DFT results

When a surface Hf atom (bonded to 6 O, and to O of the adsorbate; 1.6 Å below the adsorbate-free surface's top heavy atom) beside intact adsorbed acetic acid on aminated m-HfO2(001) (3.8 μ-NH2 nm⁻², 3.8 μ-OH nm⁻²) (adsorbate coverage of 0.95 per nm²) is calculated with r2SCAN ΔSCF on r2SCAN+rVV10 geometries (remark: its lab check passed, but had no case like this; the surface is metastable, as it has a lower form; its calibration, in a metal, may not carry over; at best metastable, as a reacted form is lower; a bond of the surface opens; less sure for a transition metal in a compound), the core-level Hf 4f7/2 binding energy (from the vacuum level of the adsorbate-free surface, calibrated to one measured line) is 20.97 eV.